CsKTl2Pb2 (P4mm); LDA; lowest zone-centre optic mode frequency (negative when imaginary): 32.78 1/cm